{"formula": "surface step NH3* + Cl* → NH2* + HCl* on an Ru(0001) slab carrying 5.9 preadsorbed Cl atoms per nm²", "case": "simulation cell of 1.02 nm² in the surface plane", "xc": "optB88-vdW//rev-vdW-DF2", "remark": "not checked against measurements", "ΔE_rxn (species adsorbed separately) [eV]": 1.49}
{"formula": "(110) facet of MgF2", "case": "ligand transfer F* + In(CH3)3 → CH3* + InF(CH3)2, which hands CH3 to a top Mg atom (originally bonded to 5 F), lateral cell area of 1.58 nm²", "xc": "ωB97M-V//r2SCAN+rVV10", "remark": "not checked against measurements; the ligand ends on another atom", "ΔE (separated reactants → separated products) [eV]": 1.72}
{"formula": "reaction HfCpCl* → Hf(Cp)* + Cl* on Si-terminated HfSi(210) (axes b < c < a)", "xc": "r2SCAN+rVV10//rev-vdW-DF2", "remark": "this method puts whole depositions too far uphill", "ΔE_rxn (species adsorbed separately) [eV]": 1.08}
{"formula": "the reaction ZrCl4* + Al* → ZrCl3* + AlCl* on Al-terminated D023-ZrAl3(110)", "xc": "rev-vdW-DF2", "remark": "this method puts whole depositions too far uphill", "ΔE_rxn (species adsorbed separately) [eV]": 0.82}
{"formula": "amorphous InGaZnO4 with 6.9 OH per nm²", "case": "reaction O-H* + O-ZnEt* → (O)2Zn* + C2H6 (later ligand exchange; following O-H* + ZnEt2 → O-ZnEt* + C2H6; the grafted Zn is bonded to two O of the surface), 1.16 nm² cell", "xc": "r2SCAN+rVV10", "remark": "not checked against measurements; one patch of a glass that a learned potential made", "reaction energy to the separated products at the best site found [eV]": 0.67}
{"formula": "reaction Hf(N(CH3)2)(NH3)(Cp)* → Hf(HN(CH3)2)(NH2)(Cp)* on Hf/N-terminated HfN(100)", "xc": "r2SCAN+rVV10//rev-vdW-DF2", "remark": "this method puts whole depositions too far uphill", "ΔE_rxn (species adsorbed separately) [eV]": -0.12}
{"formula": "reaction Al(CH3CH(CH2)CH3)2(Cp)* → Al(CH3CH(CH2)CH3)2* + (Cp)* on Al-terminated NiAl(100)", "xc": "optB88-vdW//rev-vdW-DF2", "remark": "this method puts whole depositions too far uphill; a bond is so stretched that an adsorbate may be little more than its pieces; an adsorbate's ring lies on the surface, and has nearly left its metal", "ΔE_rxn (species adsorbed separately) [eV]": -0.59}
{"formula": "SiH3N(CH3)2* fragmentation step giving N(CH3)2* + SiH3* on a Ti5Si3(0001) slab with an Si/Ti mixed termination", "xc": "r2SCAN+rVV10//rev-vdW-DF2", "remark": "not checked against measurements; run without spin, with rev-vdW-DF2's change with spin added; the program warned about an electronic state", "ΔE_rxn (species adsorbed separately) [eV]": -0.51}
{"formula": "La2Si2O7 glass", "case": "reaction Si-O + H2 → Si-H + H-O of one molecule with one Si-O bond, mean of representative bonds, n = 3", "xc": "r2SCAN on r2SCAN+rVV10 geometries", "remark": "the same calculation in r2SCAN+rVV10 missed its lab check on reaction energies; a learned potential made the glass; the search is unsure in glasses with a metal; at some sites the attacked bond doesn't fully break", "ΔE_rxn (vs. free molecule + empty glass, negative = favourable) [eV]": 1.69}
{"formula": "hydrogenated amorphous silicon, with 10% H (modelled as H12Si108)", "case": "reaction Si-H + NH3 → Si-NH2 + H2 of one molecule with one Si-H bond, at one 1.5 Å bond picked for a low transition state, with the attacked Si bonded to H at 1.50, Si at 2.35, Si at 2.36 and Si at 2.38 Å, and the leaving H to 1 Si", "xc": "r2SCAN+rVV10", "remark": "this method missed its lab check on reaction energies; a learned potential made the glass; some cells of the glass have a lower form", "E_products − E_reactants (free molecule and empty glass as reactants, byproduct removed to the gas phase) [eV]": -0.41}
{"formula": "Nb2O5 glass", "case": "reaction Nb-O + CH3OH → Nb-OCH3 + H-O of one molecule with one Nb-O bond, attack on Nb bonded to 7 O, cleaving one typical 2.05 Å bond to O that bridges 2 Nb at 110°", "xc": "PBE0-D3(BJ) on r2SCAN+rVV10 geometries", "remark": "the same calculation in r2SCAN+rVV10 missed its lab check on reaction energies; a learned potential made the glass; other bonds change too; the search is unsure in glasses with a metal; the attacked bond doesn't fully break", "ΔE_rxn (vs. free molecule + empty glass, negative = favourable) [eV]": 0.36}
{"formula": "CHCNH2* → CHCNH* + H*, Al/Cu-terminated η2-CuAl(001), axes b < c < a", "xc": "rev-vdW-DF2", "remark": "not checked against measurements", "ΔE_rxn (species adsorbed separately) [eV]": 0.11}